Relaxed structures from a DFT study of Cu(Me-amd) adsorbed on Al-terminated θ-CuAl2(001) precovered with 6.2 C2H5 per nm²

They can include metastable forms and reference structures, such as a clean host or a free molecule. Learned potentials proposed many of the starting structures, and made any amorphous part.

A slab (Al64C22Cu25H54N2), relaxed in rev-vdW-DF2 with the first 48 atoms held:
167
Lattice="12.0884 0 0 0 12.0884 0 0 0 27.5" pbc="T T F"
Al 3.979 0.957 6
Al 10.023 0.957 6
Al 0.957 2.065 6
Al 7.001 2.065 6
Al 5.088 3.979 6
Al 11.132 3.979 6
Al 2.065 5.088 6
Al 8.11 5.088 6
Al 3.979 7.001 6
Al 10.023 7.001 6
Al 0.957 8.11 6
Al 7.001 8.11 6
Al 5.088 10.023 6
Al 11.132 10.023 6
Al 2.065 11.132 6
Al 8.11 11.132 6
Cu 0 0 7.218
Cu 6.044 0 7.218
Cu 3.022 3.022 7.218
Cu 9.066 3.022 7.218
Cu 0 6.044 7.218
Cu 6.044 6.044 7.218
Cu 3.022 9.066 7.218
Cu 9.066 9.066 7.218
Al 2.065 0.957 8.435
Al 8.11 0.957 8.435
Al 5.088 2.065 8.435
Al 11.132 2.065 8.435
Al 0.957 3.979 8.435
Al 7.001 3.979 8.435
Al 3.979 5.088 8.435
Al 10.023 5.088 8.435
Al 2.065 7.001 8.435
Al 8.11 7.001 8.435
Al 5.088 8.11 8.435
Al 11.132 8.11 8.435
Al 0.957 10.023 8.435
Al 7.001 10.023 8.435
Al 3.979 11.132 8.435
Al 10.023 11.132 8.435
Cu 0 0 9.653
Cu 6.044 0 9.653
Cu 3.022 3.022 9.653
Cu 9.066 3.022 9.653
Cu 0 6.044 9.653
Cu 6.044 6.044 9.653
Cu 3.022 9.066 9.653
Cu 9.066 9.066 9.653
Al 0.898 2.085 10.742
Al 3.957 0.914 10.762
Al 8.073 5.023 10.832
Al 2.102 5.137 10.766
Al 10.008 6.94 10.779
Al 6.951 8.115 10.771
Al 11.159 10.013 10.815
Al 8.164 11.165 10.779
Al 10.078 1.006 10.859
Al 7.007 2.071 10.902
Al 5.108 3.939 10.85
Al 11.089 4.013 10.851
Al 4.035 7.068 10.915
Al 1.025 8.09 10.862
Al 5.052 10.047 10.853
Al 2.026 11.061 10.894
Cu 6.053 0.003 12.134
Cu 3.009 2.996 12.078
Cu 0.032 6.034 12.111
Cu 6.056 6.004 12.137
Cu 9.107 9.052 12.079
Cu 9.107 3.041 12.203
Cu 12.027 12.02 12.199
Cu 3.048 9.078 12.263
Al 6.909 9.817 12.947
Al 8.312 0.74 12.997
Al 2.127 0.792 12.951
Al 0.79 3.743 12.969
Al 3.786 5.203 12.964
Al 8.303 6.921 12.981
Al 11.346 8.271 12.963
Al 4.643 1.602 13.417
Al 1.896 7.112 13.536
Al 10.972 1.824 13.592
Al 7.45 4.449 13.557
Al 10.26 5.004 13.556
Al 5.002 7.912 13.607
Al 10.115 10.807 13.588
Al 4.295 10.867 13.575
Al 1.141 10.158 13.665
H 5.161 3.346 15.131
H 11.515 6.233 15.2
C 4.754 2.333 15.264
H 6.58 7.149 15.314
H 7.366 2.706 15.399
H 2.691 3.014 15.414
C 10.961 5.303 15.424
H 5.153 6.156 15.406
H 0.37 11.661 15.44
C 7.561 3.792 15.451
C 1.859 7.195 15.549
C 5.48 7.208 15.454
H 8.719 8.508 15.46
C 1.227 10.971 15.527
H 6.608 11.928 15.532
C 10.78 1.779 15.646
H 8.656 3.871 15.562
H 11.747 4.556 15.604
C 9.849 10.386 15.557
C 4.661 10.918 15.563
H 2.108 11.631 15.553
H 9.94 2.508 15.738
H 10.461 8.286 15.701
H 6.718 10.166 15.686
H 10.439 0.715 15.789
H 2.565 8.01 15.784
H 8.978 11.004 15.843
H 5.496 1.782 15.865
H 0.657 2.728 15.856
H 3.237 5.533 15.949
H 0.877 7.544 15.904
C 3.421 2.431 15.999
C 9.606 8.934 15.962
H 4.201 10.027 16.02
C 6.122 11.047 15.987
H 4.097 11.777 15.961
H 1.53 5.117 16.147
H 10.697 10.781 16.138
H 2.968 1.446 16.192
C 2.265 5.922 16.292
C 12.024 2.159 16.465
H 9.266 6.151 16.529
H 5.822 4.373 16.677
C 6.92 4.409 16.694
C 10.145 5.509 16.697
H 0.463 1.266 16.824
H 7.209 5.462 16.814
C 5.201 7.76 16.852
H 0.314 9.481 16.867
C 1.136 10.212 16.852
H 3.529 2.937 16.976
H 4.13 7.918 17.043
H 5.716 8.712 17.032
H 9.446 8.826 17.05
H 9.789 4.563 17.131
H 2.062 9.665 17.076
H 6.228 11.151 17.08
Cu 9.472 1.286 17.218
H 11.774 2.776 17.344
H 2.349 6.09 17.381
H 10.761 6.002 17.472
H 7.262 3.867 17.593
H 5.558 7.05 17.62
H 0.964 10.912 17.691
H 8.317 10.806 18.339
N 8.558 0.745 18.746
N 9.058 2.917 19.137
C 8.13 11.512 19.158
H 7.049 11.463 19.394
H 9.552 4.918 19.454
C 8.522 1.805 19.589
C 9.047 4.094 19.976
H 8.68 11.143 20.044
H 8.023 4.444 20.221
H 9.572 3.944 20.941
C 7.898 1.702 20.959
H 7.423 0.733 21.144
H 7.142 2.491 21.087
H 8.659 1.867 21.737

A slab (Al64C22Cu25H54N2), relaxed in rev-vdW-DF2 with the first 48 atoms held:
167
Lattice="12.0884 0 0 0 12.0884 0 0 0 27.5" pbc="T T F"
Al 3.979 0.957 6
Al 10.023 0.957 6
Al 0.957 2.065 6
Al 7.001 2.065 6
Al 5.088 3.979 6
Al 11.132 3.979 6
Al 2.065 5.088 6
Al 8.11 5.088 6
Al 3.979 7.001 6
Al 10.023 7.001 6
Al 0.957 8.11 6
Al 7.001 8.11 6
Al 5.088 10.023 6
Al 11.132 10.023 6
Al 2.065 11.132 6
Al 8.11 11.132 6
Cu 0 0 7.218
Cu 6.044 0 7.218
Cu 3.022 3.022 7.218
Cu 9.066 3.022 7.218
Cu 0 6.044 7.218
Cu 6.044 6.044 7.218
Cu 3.022 9.066 7.218
Cu 9.066 9.066 7.218
Al 2.065 0.957 8.435
Al 8.11 0.957 8.435
Al 5.088 2.065 8.435
Al 11.132 2.065 8.435
Al 0.957 3.979 8.435
Al 7.001 3.979 8.435
Al 3.979 5.088 8.435
Al 10.023 5.088 8.435
Al 2.065 7.001 8.435
Al 8.11 7.001 8.435
Al 5.088 8.11 8.435
Al 11.132 8.11 8.435
Al 0.957 10.023 8.435
Al 7.001 10.023 8.435
Al 3.979 11.132 8.435
Al 10.023 11.132 8.435
Cu 0 0 9.653
Cu 6.044 0 9.653
Cu 3.022 3.022 9.653
Cu 9.066 3.022 9.653
Cu 0 6.044 9.653
Cu 6.044 6.044 9.653
Cu 3.022 9.066 9.653
Cu 9.066 9.066 9.653
Al 9.968 6.976 10.727
Al 3.927 0.939 10.752
Al 10.052 0.984 10.84
Al 0.901 2.113 10.808
Al 6.965 2.152 10.805
Al 5.011 4.033 10.826
Al 8.08 5.04 10.816
Al 0.985 8.111 10.785
Al 5.147 9.934 10.755
Al 11.126 10.023 10.772
Al 8.146 11.154 10.761
Al 11.155 3.997 10.867
Al 2.099 5.109 10.865
Al 7.032 8.024 10.946
Al 2.011 11.033 10.869
Al 4.017 6.985 10.986
Cu 6.003 0.113 12.014
Cu 0.062 6.13 12.105
Cu 9.068 9.07 12.088
Cu 2.982 3.015 12.205
Cu 9.099 2.994 12.152
Cu 6.074 5.977 12.233
Cu 2.978 8.984 12.194
Cu 11.998 11.968 12.157
Al 2.045 0.811 12.87
Al 9.91 5.349 12.893
Al 11.236 8.373 12.91
Al 6.968 9.981 13.011
Al 4.05 11.043 13.021
Al 8.1 0.826 13.059
Al 1.087 4.228 13.339
Al 5.003 8.117 13.433
Al 10.644 1.484 13.496
Al 8.016 7.203 13.529
Al 4.738 4.258 13.565
Al 7.507 4.297 13.57
Al 1.486 7.533 13.694
Al 1.133 10.281 13.661
Al 9.847 10.872 13.67
Al 4.489 1.563 13.845
Cu 6.167 11.886 14.365
H 11.243 3.942 14.924
H 3.66 5.927 14.922
H 11.997 5.515 15.001
C 0.124 4.44 15.126
C 3.885 4.9 15.244
H 2.213 2.424 15.318
H 2.904 4.398 15.263
H 10.451 9.077 15.298
H 2.427 11.777 15.262
C 11.271 1.407 15.393
H 0.158 1.911 15.397
H 10.332 7.059 15.43
C 4.955 7.9 15.428
H 2.879 10.117 15.443
H 11.509 0.338 15.492
C 8.207 7.598 15.496
C 10.468 10.164 15.472
H 11.543 10.411 15.467
C 1.998 10.786 15.463
C 7.777 4.164 15.556
H 5.608 7.03 15.57
H 8.208 8.697 15.571
N 3.995 1.434 15.73
H 8.87 4.186 15.689
C 1.65 7.425 15.723
H 3.965 7.567 15.741
H 7.588 2.011 15.767
H 2.32 8.273 15.921
H 7.385 5.084 16.015
H 2.232 6.524 15.956
H 6.293 9.544 15.971
H 6.105 2.899 16.098
C 9.473 7.027 16.12
H 7.334 7.261 16.068
N 5.844 0.149 16.218
C 2.736 2.003 16.187
C 7.194 2.933 16.22
C 5.388 9.039 16.336
H 9.35 5.974 16.405
H 4.611 9.815 16.415
H 11.934 8.375 16.529
C 4.782 0.821 16.633
H 2.071 1.248 16.634
H 9.437 1.344 16.565
C 10.41 1.853 16.569
H 10.203 2.932 16.556
C 0.526 4.209 16.583
C 4.461 4.921 16.66
H 5.459 5.375 16.706
H 11.947 6.624 16.703
C 0.493 7.512 16.714
H 7.696 11.426 16.675
H 0.646 3.151 16.837
H 1.461 4.727 16.839
H 2.877 2.815 16.912
C 9.944 10.416 16.886
C 1.429 10.812 16.884
H 9.77 7.577 17.029
H 8.963 9.949 17.044
H 0.626 11.557 16.996
H 4.558 3.909 17.077
H 9.858 11.483 17.129
H 1.025 9.848 17.207
C 6.824 11.809 17.206
H 7.421 2.891 17.302
H 11.836 4.599 17.261
H 3.817 5.5 17.349
H 5.604 8.679 17.36
H 10.893 1.63 17.538
H 10.626 9.973 17.635
H 2.221 11.083 17.607
H 0.886 7.605 17.744
H 7.158 0.554 17.847
H 6.447 11.002 17.858
C 4.506 0.933 18.111
H 3.485 1.256 18.328
H 5.197 1.665 18.562
H 4.68 12.06 18.612

A slab (Al64C22Cu25H54N2), relaxed in rev-vdW-DF2 with the first 48 atoms held:
167
Lattice="12.0884 0 0 0 12.0884 0 0 0 30" pbc="T T F"
Al 3.979 0.957 6
Al 10.023 0.957 6
Al 0.957 2.065 6
Al 7.001 2.065 6
Al 5.088 3.979 6
Al 11.132 3.979 6
Al 2.065 5.088 6
Al 8.11 5.088 6
Al 3.979 7.001 6
Al 10.023 7.001 6
Al 0.957 8.11 6
Al 7.001 8.11 6
Al 5.088 10.023 6
Al 11.132 10.023 6
Al 2.065 11.132 6
Al 8.11 11.132 6
Cu 0 0 7.218
Cu 6.044 0 7.218
Cu 3.022 3.022 7.218
Cu 9.066 3.022 7.218
Cu 0 6.044 7.218
Cu 6.044 6.044 7.218
Cu 3.022 9.066 7.218
Cu 9.066 9.066 7.218
Al 2.065 0.957 8.435
Al 8.11 0.957 8.435
Al 5.088 2.065 8.435
Al 11.132 2.065 8.435
Al 0.957 3.979 8.435
Al 7.001 3.979 8.435
Al 3.979 5.088 8.435
Al 10.023 5.088 8.435
Al 2.065 7.001 8.435
Al 8.11 7.001 8.435
Al 5.088 8.11 8.435
Al 11.132 8.11 8.435
Al 0.957 10.023 8.435
Al 7.001 10.023 8.435
Al 3.979 11.132 8.435
Al 10.023 11.132 8.435
Cu 0 0 9.653
Cu 6.044 0 9.653
Cu 3.022 3.022 9.653
Cu 9.066 3.022 9.653
Cu 0 6.044 9.653
Cu 6.044 6.044 9.653
Cu 3.022 9.066 9.653
Cu 9.066 9.066 9.653
Al 6.919 8.159 10.704
Al 3.956 0.912 10.79
Al 10.084 0.993 10.84
Al 7.052 2.054 10.841
Al 5.095 3.954 10.81
Al 11.195 3.953 10.85
Al 2.071 5.098 10.779
Al 9.995 6.982 10.777
Al 11.149 9.983 10.842
Al 2.027 11.075 10.826
Al 8.125 11.18 10.754
Al 0.947 2.06 10.894
Al 8.047 5.021 10.9
Al 4.014 7.023 10.853
Al 0.964 8.142 10.865
Al 5.029 10.065 10.859
Cu 3.024 3.021 12.136
Cu 12.074 6.133 12.142
Cu 9.019 9.05 12.057
Cu 12.082 12.029 12.128
Cu 6.066 12.07 12.124
Cu 9.108 2.968 12.215
Cu 5.943 5.951 12.182
Cu 3.08 9.075 12.191
Al 5.3 2.215 12.935
Al 9.76 11.197 12.933
Al 2.274 0.827 13.004
Al 9.935 5.147 12.973
Al 2.29 6.858 12.97
Al 7.95 7.018 13.014
Al 6.812 9.792 12.965
Al 1.347 4.375 13.387
Al 10.565 7.711 13.492
Al 1.365 10.43 13.506
Al 7.86 1.07 13.59
Al 10.677 1.547 13.574
Al 7.218 4.123 13.565
Al 4.183 4.788 13.614
Al 4.978 7.85 13.645
Al 4.201 11.004 13.574
H 0.538 1.528 15.174
H 11.83 3.747 15.245
H 5.471 0.018 15.311
H 11.587 0.134 15.293
C 0.739 4.209 15.282
H 0.907 8.658 15.265
H 10.605 9.471 15.268
C 11.575 1.235 15.364
C 10.418 8.388 15.376
H 8.234 8.546 15.39
C 1.281 9.691 15.368
C 7.636 4.477 15.516
H 12.058 6.227 15.529
H 2.364 9.562 15.529
C 4.821 11.232 15.48
C 7.809 0.994 15.615
H 5.119 2.384 15.594
C 4.227 4.385 15.603
H 9.696 5.225 15.565
C 4.508 7.779 15.616
H 3.352 2.377 15.676
H 9.569 3.463 15.676
H 3.921 8.704 15.731
H 5.508 10.413 15.744
H 1.387 3.489 15.809
H 7.217 5.467 15.757
H 3.792 6.963 15.796
H 7.629 10.903 15.807
H 9.293 11.494 15.911
H 6.81 1.257 15.996
H 8.477 1.789 15.98
C 4.25 2.918 16.021
C 9.086 4.402 15.983
H 3.325 4.867 16.015
H 5.079 4.923 16.044
C 0.645 5.53 16.044
H 11.212 8.007 16.034
C 9.055 8.18 16.031
H 7.031 3.745 16.08
H 1.617 6.042 16.139
H 8.855 7.121 16.248
C 8.25 11.731 16.184
H 3.078 0.132 16.372
H 6.303 8.605 16.568
C 0.688 10.37 16.604
H 11.685 10.481 16.556
H 6.201 6.843 16.665
C 5.602 7.765 16.684
C 3.892 11.531 16.654
C 11.181 1.631 16.786
H 1.109 11.372 16.758
H 10.161 1.316 17.042
H 11.248 2.714 16.958
H 8.974 8.731 16.986
H 4.313 2.789 17.116
H 9.182 4.473 17.082
H 0.247 5.39 17.066
H 3.426 10.621 17.058
H 8.188 11.702 17.287
H 11.856 1.148 17.514
H 0.907 9.78 17.512
H 4.444 12.005 17.486
H 5.169 7.844 17.697
H 2.181 3.94 18.104
H 2.171 2.179 18.395
H 4.125 5.21 18.618
C 1.922 3.16 18.828
H 0.831 3.174 18.981
H 2.635 6.011 19.197
C 3.573 5.523 19.526
H 4.18 6.288 20.025
H 2.277 0.559 20.147
C 2.626 3.352 20.143
N 3.348 4.432 20.449
H 0.767 1.339 20.692
C 1.836 1.193 20.942
N 2.546 2.439 21.115
H 1.879 0.622 21.876
Cu 3.673 3.626 22.244

A slab (Al64C22Cu25H54N2), relaxed in rev-vdW-DF2 with the first 48 atoms held:
167
Lattice="12.0884 0 0 0 12.0884 0 0 0 30" pbc="T T F"
Al 3.979 0.957 6
Al 10.023 0.957 6
Al 0.957 2.065 6
Al 7.001 2.065 6
Al 5.088 3.979 6
Al 11.132 3.979 6
Al 2.065 5.088 6
Al 8.11 5.088 6
Al 3.979 7.001 6
Al 10.023 7.001 6
Al 0.957 8.11 6
Al 7.001 8.11 6
Al 5.088 10.023 6
Al 11.132 10.023 6
Al 2.065 11.132 6
Al 8.11 11.132 6
Cu 0 0 7.218
Cu 6.044 0 7.218
Cu 3.022 3.022 7.218
Cu 9.066 3.022 7.218
Cu 0 6.044 7.218
Cu 6.044 6.044 7.218
Cu 3.022 9.066 7.218
Cu 9.066 9.066 7.218
Al 2.065 0.957 8.435
Al 8.11 0.957 8.435
Al 5.088 2.065 8.435
Al 11.132 2.065 8.435
Al 0.957 3.979 8.435
Al 7.001 3.979 8.435
Al 3.979 5.088 8.435
Al 10.023 5.088 8.435
Al 2.065 7.001 8.435
Al 8.11 7.001 8.435
Al 5.088 8.11 8.435
Al 11.132 8.11 8.435
Al 0.957 10.023 8.435
Al 7.001 10.023 8.435
Al 3.979 11.132 8.435
Al 10.023 11.132 8.435
Cu 0 0 9.653
Cu 6.044 0 9.653
Cu 3.022 3.022 9.653
Cu 9.066 3.022 9.653
Cu 0 6.044 9.653
Cu 6.044 6.044 9.653
Cu 3.022 9.066 9.653
Cu 9.066 9.066 9.653
Al 0.897 2.082 10.739
Al 3.954 0.915 10.764
Al 5.107 3.938 10.845
Al 11.087 4.011 10.845
Al 8.075 5.022 10.834
Al 2.097 5.134 10.779
Al 10.007 6.944 10.778
Al 6.951 8.118 10.776
Al 11.159 10.008 10.816
Al 8.166 11.171 10.772
Al 10.086 1.011 10.873
Al 7.007 2.075 10.893
Al 4.035 7.065 10.918
Al 1.025 8.087 10.869
Al 5.052 10.05 10.854
Al 2.027 11.057 10.892
Cu 6.042 0.016 12.139
Cu 2.997 2.993 12.075
Cu 0.021 6.025 12.115
Cu 6.064 6.004 12.136
Cu 9.106 9.061 12.083
Cu 9.115 3.043 12.21
Cu 12.03 12.005 12.198
Cu 3.06 9.075 12.263
Al 6.912 9.832 12.945
Al 8.304 0.747 12.981
Al 2.119 0.78 12.956
Al 0.765 3.718 12.97
Al 3.808 5.186 12.961
Al 8.313 6.921 12.984
Al 11.332 8.259 12.974
Al 4.623 1.607 13.426
Al 1.907 7.089 13.508
Al 7.453 4.45 13.565
Al 10.268 4.997 13.583
Al 5.018 7.919 13.605
Al 10.12 10.826 13.597
Al 4.297 10.869 13.596
Al 10.968 1.765 13.653
Al 1.151 10.127 13.653
H 5.016 3.357 15.179
C 4.635 2.33 15.284
H 11.54 6.184 15.268
H 6.581 7.135 15.319
H 7.216 2.68 15.363
H 2.546 2.963 15.355
C 7.478 3.749 15.447
H 5.135 6.166 15.408
H 0.403 11.611 15.431
C 10.935 5.282 15.468
C 1.888 7.148 15.52
C 5.481 7.213 15.455
H 8.704 8.575 15.488
C 1.23 10.888 15.531
H 6.624 11.957 15.511
H 8.571 3.747 15.583
C 9.836 10.451 15.568
C 4.685 10.942 15.587
H 2.136 11.509 15.606
C 10.665 1.784 15.656
H 11.671 4.494 15.687
H 10.441 8.35 15.743
H 6.745 10.196 15.666
H 10.002 2.658 15.751
H 2.599 7.959 15.756
H 8.959 11.069 15.831
H 5.36 1.796 15.92
H 3.24 5.453 15.883
H 0.91 7.498 15.883
H 10.048 0.924 15.958
C 3.265 2.38 15.955
C 9.588 9.006 15.992
C 6.154 11.076 15.981
H 4.128 11.809 15.978
H 2.825 1.38 16.094
H 1.53 5.082 16.132
H 4.231 10.056 16.059
H 10.678 10.871 16.139
H 0.459 2.736 16.281
C 2.288 5.869 16.254
H 9.215 6.197 16.481
C 11.846 1.955 16.614
H 0.344 1.032 16.719
H 5.746 4.405 16.655
C 6.844 4.375 16.69
C 10.068 5.536 16.7
H 7.191 5.405 16.847
H 0.243 9.356 16.77
C 1.054 10.095 16.828
C 5.206 7.772 16.85
H 3.324 2.854 16.951
H 4.136 7.949 17.037
H 5.736 8.717 17.03
H 9.663 4.605 17.123
H 9.418 8.913 17.08
H 1.97 9.55 17.102
H 6.293 11.18 17.073
H 2.411 6.037 17.339
H 10.656 6.021 17.5
H 11.5 2.241 17.624
H 7.114 3.795 17.592
H 5.547 7.06 17.622
H 0.814 10.769 17.67
H 2.608 0.232 18.301
H 2.008 3.72 18.749
H 4.583 11.253 18.717
H 1.545 1.514 18.941
C 2.373 0.841 19.187
C 3.597 1.586 19.644
C 4.891 11.614 19.718
C 2.465 3.757 19.757
N 4.756 0.957 19.86
N 3.623 2.9 19.883
H 2.775 4.795 19.931
H 5.944 11.338 19.856
H 2.04 0.145 19.974
Cu 5.513 2.691 20.481
H 1.674 3.521 20.495
H 4.3 11.052 20.469

A slab (Al64C18Cu24H45), relaxed in rev-vdW-DF2 with the first 48 atoms held:
151
Lattice="12.0884 0 0 0 12.0884 0 0 0 27.5" pbc="T T F"
Al 3.979 0.957 6
Al 10.023 0.957 6
Al 0.957 2.065 6
Al 7.001 2.065 6
Al 5.088 3.979 6
Al 11.132 3.979 6
Al 2.065 5.088 6
Al 8.11 5.088 6
Al 3.979 7.001 6
Al 10.023 7.001 6
Al 0.957 8.11 6
Al 7.001 8.11 6
Al 5.088 10.023 6
Al 11.132 10.023 6
Al 2.065 11.132 6
Al 8.11 11.132 6
Cu 0 0 7.218
Cu 6.044 0 7.218
Cu 3.022 3.022 7.218
Cu 9.066 3.022 7.218
Cu 0 6.044 7.218
Cu 6.044 6.044 7.218
Cu 3.022 9.066 7.218
Cu 9.066 9.066 7.218
Al 2.065 0.957 8.435
Al 8.11 0.957 8.435
Al 5.088 2.065 8.435
Al 11.132 2.065 8.435
Al 0.957 3.979 8.435
Al 7.001 3.979 8.435
Al 3.979 5.088 8.435
Al 10.023 5.088 8.435
Al 2.065 7.001 8.435
Al 8.11 7.001 8.435
Al 5.088 8.11 8.435
Al 11.132 8.11 8.435
Al 0.957 10.023 8.435
Al 7.001 10.023 8.435
Al 3.979 11.132 8.435
Al 10.023 11.132 8.435
Cu 0 0 9.653
Cu 6.044 0 9.653
Cu 3.022 3.022 9.653
Cu 9.066 3.022 9.653
Cu 0 6.044 9.653
Cu 6.044 6.044 9.653
Cu 3.022 9.066 9.653
Cu 9.066 9.066 9.653
Al 6.995 2.123 10.744
Al 5.125 9.933 10.741
Al 3.943 0.916 10.757
Al 10.076 0.985 10.826
Al 5.054 4.02 10.826
Al 2.074 5.121 10.801
Al 9.969 6.971 10.762
Al 0.964 8.13 10.782
Al 11.107 10.05 10.8
Al 8.164 11.146 10.797
Al 0.919 2.101 10.857
Al 11.169 4.001 10.879
Al 8.052 5.045 10.874
Al 7.02 8.011 10.911
Al 2.012 11.055 10.899
Al 3.99 6.997 10.962
Cu 9.116 3.017 12.136
Cu 0.057 6.133 12.124
Cu 9.037 9.062 12.118
Cu 6.086 12.066 12.065
Cu 2.998 3.088 12.15
Cu 6.013 6 12.249
Cu 2.979 9.016 12.193
Cu 12.071 12.023 12.168
Al 2.22 0.882 12.946
Al 5.337 2.14 12.928
Al 9.885 5.304 12.936
Al 8.174 0.817 12.989
Al 11.242 8.371 12.963
Al 6.79 9.852 12.977
Al 4.067 11.098 13.043
Al 10.683 1.568 13.493
Al 1.38 4.47 13.466
Al 7.965 7.17 13.528
Al 4.877 7.962 13.545
Al 10.05 10.902 13.546
Al 7.297 4.115 13.563
Al 4.42 4.595 13.61
Al 1.585 7.521 13.648
Al 1.157 10.345 13.732
H 11.517 3.956 14.955
H 0.014 5.587 15.114
C 0.34 4.537 15.197
H 1.837 0.092 15.348
C 11.467 1.496 15.333
H 0.338 2.037 15.273
H 11.753 0.435 15.381
H 10.351 7.477 15.358
H 7.651 10.448 15.434
H 7.827 1.76 15.547
H 2.701 2.648 15.485
C 7.699 3.939 15.536
C 8.17 7.353 15.526
C 4.918 7.692 15.534
C 9.847 10.531 15.525
H 2.934 10.845 15.51
C 1.854 11.089 15.535
H 4.367 2.093 15.593
C 4.155 4.284 15.593
H 8.779 4.125 15.651
H 5.811 7.069 15.653
C 1.741 7.519 15.666
H 10.06 9.468 15.696
H 2.449 8.346 15.824
H 7.886 8.371 15.827
C 3.675 2.876 15.948
H 2.292 6.606 15.936
H 4.094 7.066 15.884
H 3.444 5.026 15.986
H 9.766 5.936 15.98
H 7.465 6.678 16.028
C 9.575 7.021 15.998
H 5.721 9.694 15.985
H 6.269 2.378 16.105
C 7.349 2.573 16.122
H 5.114 4.508 16.088
H 7.189 4.734 16.101
C 8.457 10.875 16.062
H 10.606 11.087 16.093
H 8.28 11.959 16.085
H 12.033 8.554 16.38
C 5.039 8.941 16.412
C 10.696 1.865 16.597
H 10.339 2.906 16.59
C 0.768 4.266 16.639
H 12.002 6.802 16.631
C 0.566 7.68 16.622
H 4.067 9.439 16.552
H 9.816 1.222 16.725
H 1.04 3.219 16.817
H 1.628 4.881 16.936
H 3.56 2.74 17.038
H 9.768 7.373 17.026
H 0.241 10.903 17.039
C 1.336 10.852 16.958
H 8.295 10.491 17.084
H 7.689 2.466 17.166
H 12.036 4.507 17.337
H 1.645 9.875 17.346
H 5.421 8.696 17.419
H 11.321 1.742 17.498
H 1.748 11.615 17.641
H 0.925 7.811 17.658
